First-principles data

ZrTiSe2Te2 (P3m1), neutral Zr vacancy, 24-atom cell by rev-vdW-DF2 -> DOS within ~0.4 eV of E<sub>F</sub> 0.486 states/eV per atom
orthorhombic Sc<sub>5</sub>Si<sub>2</sub>Te (Fmmm), tellurium-site selenium, site fraction 1/4 by r²SCAN+SOC -> DOS within ~0.4 eV of E<sub>F</sub> 1.149 states/eV per atom
orthorhombic Cu<sub>3</sub>RuLa<sub>4</sub> (Pmm2) by HSE06 -> DOS within ~0.4 eV of E<sub>F</sub> 0.644 states/eV per atom
Ni7Ge (Fm-3m), Al substituting for Ge, 1 in 4 by PBEsol -> DOS within ~0.4 eV of E<sub>F</sub> 1.313 states/eV per atom, spin polarization near E<sub>F</sub> -35.10 %, largest local magnetic moment (spin contribution) 0.500 μ_B